Formula & Space group & Case & Method & Remark & Result \\
\hline
CoCu & P3m1 & +1.5% biaxial strain in the (0001) plane & PBE & - & density of states within about 0.2 eV of the Fermi level 0.713 states/eV per atom; spin polarisation near the Fermi level -54.34 %; largest spin moment on one atom 1.660 μB; energy relative to the unstrained cell 5.622 meV/atom; mean in-plane stress, positive in tension 5.133 GPa \\
WMoN2 & P3m1 & - & LDA & - & density of states within about 0.2 eV of the Fermi level 0.616 states/eV per atom \\
SnSi3C2Ge2 & Pm & +1.2% shear strain between [001] and [010] & r2SCAN & doubtful: the k-mesh, or the interpolation on it, may be too coarse & density of states within about 0.2 eV of the Fermi level 0.209 states/eV per atom \\
InBTeF4 & #216 & lattice fixed to that of InBSeF4 & r2SCAN & - & density of states within about 0.2 eV of the Fermi level 0.039 states/eV per atom \\